Computed values

r²SCAN+rVV10 with HSE06 band edges run on cubic Li2Se(111) deposited on rhombohedral Ga2O3(0001) finished: valence-band edge of Li2Se above that of Ga2O3 = 1.78 eV, conduction-band edge of Li2Se above that of Ga2O3 = 0.83 eV
r²SCAN+rVV10 run on film of tetragonal Sr2TiO4(001) on trigonal AgScSe2(10-12) finished: work of separation (WoS) = 1.11 J m⁻², shortest interatomic distance across the interface = 1.96 Å, interfacial dipole shift = -3.58 eV